compound	space group	system	theory	remark	result
amorphous In-Ga-Zn oxide (In:Ga:Zn = 1:1:4)	-	O atom (bonded to 1 In, 1 Ga and 2 Zn; 3.67 Å from the defect) at interstitial H (charge -1; as a hydroxyl; nearest metals Ga at 2.4 Å, Ga at 2.6 Å, Ga at 2.6 Å, Zn at 2.7 Å and Zn at 2.8 Å)	HSE06 on r2SCAN geometries	such values missed their lab check; a learned potential made the glass; it may ionize in a larger cell; metals trap two of the electrons, and in HSE06 such forms are almost never as stable as charge +1; includes a lasting rearrangement of the glass	oxygen-17 quadrupolar coupling C_Q 1.89 MHz
amorphous Ga-Zn-O with Ga:Zn = 2:1	-	O atom (bonded to 2 Ga and 1 Zn; 3.57 Å from the defect) at an O vacancy (charge +2; the missing O was bonded to 3 Ga; nearest metals Ga at 1.9 Å, Ga at 1.9 Å, Ga at 2.1 Å, Ga at 3.2 Å and Zn at 3.5 Å)	r²SCAN	not checked against measurements; a learned potential made the glass; includes a lasting rearrangement of the glass; without the cell's charged background, about 0.2 eV higher per unit of positive charge; with the core hole its sign may differ	O 1s BE shift (initial state only) vs. mean O BE of the defect-free film 0.12 eV; O 1s binding energy shift in the initial-state approximation, relative to the same atom without the defect -0.19 eV
Si vacancy near the Si3N4/Si(001) interface	-	3.8 Å into the Si from interface 1, at a site bonded to 4 Si	r²SCAN	one site in one model; one charge is only metastable; includes a wider rearrangement of the stack; the same calculation in HSE06 missed its lab check	ε(+2/+1) − E_VBM, Si -0.04 eV
low-density a-InGaZnO4 (ρ = 4.75 g/cm³)	-	O atom (of a hydroxyl; neighbours In at 2.13 Å (which has 5 O), In at 2.14 Å (6 O); H at 0.965 Å; 0.96 Å from the defect) at interstitial H (charge +1; as a hydroxyl; nearest metals In at 2.6 Å, In at 2.7 Å, Zn at 3.0 Å, Zn at 3.6 Å and Zn at 3.8 Å), 1 eV broadening, energy scale calibrated to ZnO's measured peak	r2SCAN with half a core hole	such values missed their lab check; a learned potential made the glass	oxygen K-edge XAS onset (0.25 Mb cross-section threshold) 533.46 eV; E_centroid (O K-edge XAS, 528–548 eV) 539.90 eV; 1st peak energy in O K-XANES (of 4 peaks) 536.2 eV; hν at the 2nd of 4 O K-edge absorption maxima 538.4 eV; E_peak (O K-edge absorption, peak 3 of 4) 542.0 eV; 4th peak energy in O K-XANES (of 4 peaks) 545.3 eV
amorphous In-Ga-O with In:Ga = 1:2	-	O atom (bonded to 3 Ga; 3.41 Å from the defect) at interstitial H (charge -1; as H on metal; nearest metals Ga at 1.5 Å, In at 2.7 Å, Ga at 2.8 Å, Ga at 3.5 Å and Ga at 3.6 Å)	HSE06 on r2SCAN geometries	such values missed their lab check; a learned potential made the glass; usually not the lowest form at this charge; includes a lasting rearrangement of the glass	oxygen-17 quadrupolar coupling C_Q 6.46 MHz
oxygen interstitial (O_i) in a-In-Ga-Zn-O with In:Ga:Zn = 1:4:1	-	at a site where it rests at charge 0 as a peroxide ion, with O bonded to Ga at 1.94 Å, In at 2.22 Å, and O bonded to Ga at 1.93 Å, Ga at 2.27 Å, Fermi level at the conduction band minimum, against ½O2	HSE06	a learned potential made the glass; not checked against measurements, and a related check on crystals missed; a single hole may be bound too weakly; one site in one model; a lower form of another sort isn't counted	formation energy in charge state -1 -0.12 eV
(100) germanium with a 2×1 dimer reconstruction and every dimer atom singly F-terminated	-	etch step (*Ge)2(*GeF)GeF + H2O(g) + H2O(g) → (*Ge)2(*GeF)Ge(OH) + HF(g) + H2O(g) (H2O replacing F, with a second H2O as the proton's relay), 1.28 nm² cell	r2SCAN+rVV10	this method missed its lab check on barriers	intrinsic activation barrier (referenced to the adsorbed reactants) 0.31 eV; transition state energy ETS referenced to the free reactants -1.24 eV; activation energy of the reverse reaction starting from the adsorbed products 0.12 eV; ΔE_overall (maximum of later-state minus earlier-state energy, incl. desorption) 1.71 eV
amorphous In-Ga-O with In:Ga = 1:1	-	O atom (bonded to 3 In and 1 Ga; 2.61 Å from the defect) at an O vacancy (charge +2; the missing O was bonded to 3 In and 1 Ga; nearest metals In at 2.1 Å, Ga at 2.2 Å, In at 2.3 Å, In at 2.6 Å and Ga at 3.4 Å)	r²SCAN	not checked against measurements; a learned potential made the glass; without the cell's charged background, about 0.2 eV higher per unit of positive charge; with the core hole its sign may differ	O 1s BE shift (initial state only) vs. mean O BE of the defect-free film 0.50 eV; O 1s binding energy shift in the initial-state approximation, relative to the same atom without the defect 0.40 eV
HCHO* → HCO* + H* on Ru(0001) precovered with 1.3 dmbd nm⁻²	-	1.59 nm² cell, dmbd: 2,3-dimethylbutadiene	rev-vdW-DF2	this method missed its lab check on clean surfaces' barriers; any barrier to entering the layer is left out	transition-state energy relative to the gas-phase reactant -1.31 eV
Ag substituting for Ru at the Σ3 (111)[1-10] symmetric tilt grain boundary in CsCl-type RuAl	-	3.24 solute atoms per nm²	LAK + Landauer transport	the same calculation in r2SCAN missed its lab check on pure metals' clean boundaries; the solute hardly binds there; the solute's site lies off the boundary plane; may not be converged	added area-specific resistance vs. the undoped boundary 0.22 fΩ m²; ASR (area-specific resistance) 1.75 fΩ m²; average electron reflection coefficient 70.8 %; specific Landauer conductance (per unit area) 0.4049 ×10¹⁵ S/m²
4H-SiC	P63mc	As on Si's site next to Cl on C's site, on the hexagonal site of C and the hexagonal site of Si, net spin 0 μB at charge 0 and 1 μB at charge -1	HISS	depends on the cell's size	ΔQ (0/-1) 1.49 amu^½ Å; maximum atomic displacement between charge states 0 and -1 0.26 Å
ruthenium interstitial in amorphous Sc2O3	-	charge 0, mean over cells' lowest sites	DD-PBE0 on r2SCAN geometries	not checked against measurements; a learned potential made the glass	solution energy relative to an isolated Ru atom -2.16 eV
monoclinic (P21/c) HfO2 with S on 6.25% of the anion sites	-	stress-free, Hf32O60S4 cell	HSE06 on r2SCAN+rVV10 geometries	not checked against measurements	calculated energy band gap (counting any defect levels) 3.80 eV
three-coordinate As bonded to three C atoms in place of a dangling-bond Si near the boundary between SiO2 and the ±(0001) faces of 4H-SiC	-	0.8 Å into the 4H-SiC from interface 1, the Si face, (0001), of 4H-SiC against SiO2	HISS	one site in one model; the same calculation in HSE06 missed its lab check	thermodynamic transition level ε(+1/0) relative to the 4H-SiC valence band maximum 0.69 eV
alpha-quartz GeO2	P3121, no. 152	Al incorporated on the Ge sublattice (Al_Ge), net spin 1 μB at charge 0 and 0 μB at charge -1	HISS	-	ΔQ (0/-1) 2.77 amu^½ Å; maximum atomic displacement between charge states 0 and -1 0.20 Å
RhSi	Pnma, no. 62	S diffusing interstitially, on the way S takes a site of Si and pushes that atom out, in the fastest direction, along [010], under 1 bar each of H2S and H2, as if the solution stayed dilute and no compound formed	r2SCAN+rVV10 + harmonic transition-state theory on rescaled r2SCAN geometries and vibrations	not checked against measurements	log₁₀ of the permeability Φ (atoms m⁻¹ s⁻¹) at 100 °C -49.0; log₁₀ of the permeability Φ (atoms m⁻¹ s⁻¹) at 400 °C -18.4; log₁₀ of the permeability Φ (atoms m⁻¹ s⁻¹) at 800 °C -4.0